crystal  space group  case  method  net spin on all the As atoms [electrons]  net spin on all the Ga atoms [electrons]  net spin on all the P atoms [electrons]
zinc-blende GaAs  F-43m  P on Ga's site, charge +1, spin 1/2, about C3v symmetry  r2SCAN on HSE06 geometries  0.73  0.17  0.10